{"formula": "In3GaTe4", "sg": "Cmcm", "xc": "HSE06", "enthalpy of formation [eV per atom]": -0.37}
{"formula": "WIr5", "sg": "Cmmm", "xc": "OFR2", "enthalpy of formation [eV per atom]": -0.22}
{"formula": "WMoGe4", "sg": "C2/m", "xc": "WC", "remark": "doubtful: it includes the strain energy of another functional's geometry", "enthalpy of formation [eV per atom]": -0.13}
{"formula": "Ta4Ti3", "sg": "P6/mmm", "xc": "HSE06", "remark": "doubtful: it includes the strain energy of another functional's geometry", "enthalpy of formation [eV per atom]": 0.17}
{"formula": "SrMgC4", "sg": "Cmmm", "xc": "RPA@r2SCAN", "enthalpy of formation [eV per atom]": 0.05}
{"formula": "Cd3Sb2", "sg": "P-3m1", "xc": "PET-MAD-S 1.6 (machine-learned potential)", "enthalpy of formation [eV per atom]": -0.04, "experiment": "Cd3Sb2 (phase not stated): formation enthalpy -4 kcal/mol"}
{"formula": "PRuTa", "sg": "F-43m", "xc": "PBEsol", "enthalpy of formation [eV per atom]": -0.54}
{"formula": "AgCuHfSe3", "sg": "Cmcm", "xc": "HSE06", "remark": "doubtful: it includes the strain energy of another functional's geometry", "enthalpy of formation [eV per atom]": -0.80}
{"formula": "CrNi2", "sg": "Cmcm", "xc": "r2SCAN", "enthalpy of formation [eV per atom]": 0.12}
{"formula": "HfS4Se2Zr2", "sg": "Cm", "xc": "MACE-MPA-0+D3(BJ) (machine-learned potential)", "enthalpy of formation [eV per atom]": -1.56}
{"formula": "CaNa2Se4Si", "sg": "I-42m", "xc": "r2SCAN", "enthalpy of formation [eV per atom]": -1.29}
{"formula": "Co9AlGa2", "sg": "Immm", "xc": "SevenNet-0 (machine-learned potential)", "enthalpy of formation [eV per atom]": -0.17}
{"formula": "Al2B2AsP3", "sg": "Pm", "xc": "HSE06", "enthalpy of formation [eV per atom]": -0.32}
{"formula": "AlAs4Ga5Sb2", "sg": "Pmm2", "xc": "SCAN+rVV10", "enthalpy of formation [eV per atom]": -0.29}
{"formula": "K6Zn3O", "sg": "C2/m", "xc": "HSE06", "enthalpy of formation [eV per atom]": -0.18}
{"formula": "La2Ni2Y", "sg": "Cmmm", "xc": "PBEsol", "enthalpy of formation [eV per atom]": -0.22}
{"formula": "Sn3Ge5", "sg": "Cm", "xc": "r2SCAN", "enthalpy of formation [eV per atom]": 0.06}
{"formula": "AgMg4Ti", "sg": "P4/mmm", "xc": "PET-MAD-S 1.6 (machine-learned potential)", "enthalpy of formation [eV per atom]": 0.01}
{"formula": "C3Si7", "sg": "Imm2", "xc": "PBEsol", "enthalpy of formation [eV per atom]": 0.46}
{"formula": "HgMn3STe3", "sg": "C2", "xc": "MACE-MPA-0 (machine-learned potential)", "enthalpy of formation [eV per atom]": -0.19}
{"formula": "ordered In0.75Ga0.25Sb0.25As0.75", "sg": "R3m", "xc": "LDA", "enthalpy of formation [eV per atom]": -0.19}
{"formula": "AsBaH", "sg": "R3m", "xc": "PET-MAD-S 1.6 (machine-learned potential)", "enthalpy of formation [eV per atom]": -0.92}
{"formula": "Ge3LuPt", "sg": "I4mm", "xc": "r2SCAN", "enthalpy of formation [eV per atom]": -0.45}
{"formula": "AsGa2In4P3Sb2", "sg": "P1", "xc": "HSE06", "enthalpy of formation [eV per atom]": -0.29}
{"formula": "BaCCsFO3", "sg": "P-6m2", "xc": "r2SCAN", "enthalpy of formation [eV per atom]": -2.61}
{"formula": "ordered Ba0.5Ca0.5F", "sg": "R-3m", "xc": "HSE06", "enthalpy of formation [eV per atom]": -3.01}
{"formula": "YZr3", "sg": "P-6m2", "xc": "HSE06", "enthalpy of formation [eV per atom]": 0.07}
{"formula": "ordered In0.25Al0.75As0.75P0.25", "sg": "P3m1", "xc": "BEEF-vdW", "enthalpy of formation [eV per atom]": -0.41}
{"formula": "RhY3Zn2", "sg": "P4/mmm", "xc": "r2SCAN", "enthalpy of formation [eV per atom]": -0.57}
{"formula": "TaSb2", "sg": "P4/nmm", "xc": "MS1", "enthalpy of formation [eV per atom]": 0.18}
{"formula": "Cr2NbSi", "sg": "Ama2", "xc": "LDA", "remark": "doubtful: it includes the strain energy of another functional's geometry", "enthalpy of formation [eV per atom]": -0.31}
{"formula": "AuMo", "sg": "Pmmn", "xc": "PBEsol", "enthalpy of formation [eV per atom]": 0.18}